Simulation summary

| crystal | symmetry | case | method | result |
|---|---|---|---|---|
| LiH6AsO6 | R3, no. 146 | compare: mixture | PBE | equilibrium volume V0 (GGA-PBE) 7.83 Å³ per atom; formation energy (DFT-PBE) -1.172 eV per atom |
| SnK2P2 | Ibam, no. 72 | - | PBE | ρ_calc 2.66 g/cm^3; cohesion energy 2.75 eV per atom |
| FeNa3O3 | P-1, no. 2 | - | r2SCAN | heat of formation -1.6 eV per atom |
| Co3FeGe2 | Immm, no. 71 | - | r2SCAN | average volume per atom 12 Å³ per atom |